| formula | symmetry | system | method | remark | result |
|---|---|---|---|---|---|
| ordered AgAl0.5In0.5Te2 | I-4, no. 82 | -1.6% (001) biaxial strain | PET-MAD-S 1.6 (machine-learned potential) | - | volume 32.0 Å^3/atom |
| AsBi2ClLu2 | P3m1, no. 156 | at a pressure of 1 GPa | r²SCAN+D3(BJ) | - | unit-cell edge length a 3.820 Å; cell length c 25.96 Å; crystallographic density D_x 8.891 g/cc; avg. NN distance r_NN 2.919 Å; shortest center-to-vertex distance in the Bi coordination polyhedron 2.815 Å; largest Bi–ligand distance in the first coordination shell 3.820 Å |
| FeTaO4 | F222 | - | r²SCAN | doubtful: it includes the strain energy of another functional's geometry | E_f -2.48 eV atom⁻¹ |
| ordered In0.75Ga0.25Se0.5S0.5 | P3m1, no. 156 | - | r²SCAN | - | m_e* 0.15 m_e |